With HSEsol+SOC, we obtain for the BiSO₃F (110) surface (P2₁/m, #11) (7.6 Å thick) an ionization energy of 7.22 eV.

Calculations on the point defect Lu_Pu in PuCoAl (P6̄2m, #189) (substituted fraction x = 1/9) with PBEsol (remark: doubtful) yield an electronic density of states near the Fermi level (within about 0.4 eV) of 1.948 states/eV per atom, a spin polarization around the Fermi energy of 63.03 %, a net spin magnetic moment per cell of 35.21 μ_B and a maximum site-projected spin moment of 4.460 μ_B.

With r2SCAN+SOC, we obtain for the (11-20) surface of SrCuP (P-6m2) (14.1 Å film) (remark: doubtful: it includes the strain energy of another functional's geometry) a specific surface energy of 0.98 J/m².

Calculations on the Zr₃GeO (100) surface (Cmcm, #63) (5.3 Å thick) with HSE06 yield a vacuum work function of 3.27 eV.

Calculations on the point defect Va_In⁰ in Sc₂InN₃ (Pmmm, #47) (24-atom simulation cell, with respect to the elemental phases) with PBEsol yield a formation enthalpy of 4.78 eV.

With r2SCAN+D3(BJ)-ATM, we obtain for the point defect Va_O⁰ in LaTa₄O₁₂ (Im3̄m, #229) (34-atom simulation cell, with respect to the elemental phases) a formation enthalpy of 0.35 eV.

Calculations on Zr₂MoAu (P4/mmm, #123) with HSE03+SOC yield an electronic density of states near the Fermi level (within about 0.2 eV) of 0.650 states/eV per atom and a Fermi velocity averaged over the Fermi surface of 4.380 10⁵ m/s.

With HISS, we obtain for Zr₃TiCo₂Ni₂Ge₄ (Pm, #6) a V/N of 14.7 Å³/atom.

With CAM-B3LYP, we obtain for BiSb3S6 (P21/m) a computed band gap E_g of 3.68 eV.

Calculations on the Sc₂ZnN (001) surface (Cmcm, #63) (6.6 Å thick) with HSE06 yield an electronic density of states near the Fermi level (within about 0.2 eV) of 0.631 states/eV per atom.

With r2SCAN, we obtain for the point defect Re_Mn in orthorhombic MnAl₆ (substituted fraction x = 1/4) an electronic density of states near the Fermi level (within about 0.4 eV) of 0.293 states/eV per atom.

Calculations on a neutral Ni vacancy in CaMgNiGe2 (I-4m2) (25-atom cell, from the pure elements) with PBEsol yield a formation enthalpy of 0.97 eV.